Computed values

Calculations on NiSi (MnP-type), (101) twin boundary, B on Si site (segregation site: most open Si, boundary area per solute atom = 1.01 nm²) with r²SCAN (remark: not checked against measurements; the solute relaxes over 1 Å off that site) yield a segregation energy from a substitutional site in bulk NiSi (negative if bound) of 0.20 eV.